According to PET-MAD-S 1.6 (machine-learned potential), InAl3C3 (space group P-6m2) has an enthalpy of formation of 0.2 eV atom⁻¹.